{"compound": "CsCl-type ScAg", "system": "neutral Sc vacancy (V_Sc), scandium-rich, 32 atoms/cell", "method": "r²SCAN", "formation energy [eV]": 2.09}
{"compound": "Mo1 S8 Ta2 W1", "space_group": "Pmm2, No. 25", "system": "neutral Ta vacancy (V_Ta) (site 1 of 2), 24-atom host supercell, chemical potentials taken from the elemental phases", "method": "PBE+D3(BJ)", "formation energy [eV]": 6.38}
{"compound": "Co2 Pd1 Pt1 Si4", "space_group": "Pm, No. 6", "system": "neutral Co vacancy (V_Co) (next to 2 Co, 2 Pt and 6 Si), 32-atom host supercell, chemical potentials taken from the elemental phases", "method": "GGA-PBE", "remark": "doubtful: it includes the strain energy of another functional's geometry", "formation energy [eV]": 1.82}
{"compound": "Be1 Cd3 S2 Se2", "space_group": "P3m1, No. 156", "system": "neutral S-on-Se antisite defect (S_Se) (next to 3 Be and 1 Cd), 32-atom host supercell, chemical potentials taken from the elemental phases", "method": "r²SCAN", "formation energy [eV]": 0.04}
{"compound": "Mo2S3Se", "space_group": "Pmm2", "system": "neutral Se interstitial, 24-atom cell, from the pure elements", "method": "PBE+D3(BJ)", "formation energy [eV]": 3.07}
{"compound": "cubic rhenium trioxide", "system": "neutral O vacancy (V_O), rhenium-rich, 32 atoms/cell", "method": "GGA-PBEsol", "formation energy [eV]": 2.15}
{"compound": "S4 Ta1 W1", "space_group": "P-3m1, No. 164", "system": "neutral S-on-W antisite defect (S_W), 36-atom host supercell, chemical potentials taken from the elemental phases", "method": "LDA", "remark": "doubtful: it includes the strain energy of another functional's geometry", "formation energy [eV]": 5.68}
{"compound": "L11 NiCu", "system": "neutral Cu vacancy (V_Cu), copper-rich, 32 atoms/cell", "method": "MACE-MPA-0 (machine-learned potential)", "formation energy [eV]": 1.26}
{"compound": "C1 Hf1 N2 Ti2", "space_group": "I4/mmm, No. 139", "system": "neutral Hf-on-Ti antisite defect (Hf_Ti), 30-atom host supercell, chemical potentials taken from the elemental phases", "method": "SCAN", "remark": "doubtful: it includes the strain energy of another functional's geometry", "formation energy [eV]": -0.38}
{"compound": "Ge1 Hf1 S8 Zr2", "space_group": "P-42m, No. 111", "system": "neutral Zr vacancy (V_Zr), 24-atom host supercell, chemical potentials taken from the elemental phases", "method": "LDA", "remark": "doubtful: it includes the strain energy of another functional's geometry", "formation energy [eV]": 7.67}
{"compound": "Ta1 Te4 W1", "space_group": "P-6m2, No. 187", "system": "neutral interstitial O (O_i), 24-atom host supercell, chemical potentials taken from the elemental phases", "method": "rev-vdW-DF2", "formation energy [eV]": -2.50}
{"compound": "CuHfTiSb3", "space_group": "Pmm2", "system": "neutral Hf-on-Ti antisite, 24-atom cell, from the pure elements", "method": "GGA-PBEsol", "formation energy [eV]": -0.07}